Formula  Case  Theory  Lowest optical phonon at the zone centre (negative if imaginary) [cm⁻¹]
Cr3Si-type Nb3Rh  (001) in-plane biaxial strain of -0.75%  PET-MAD-S 1.6 (machine-learned potential)  118.2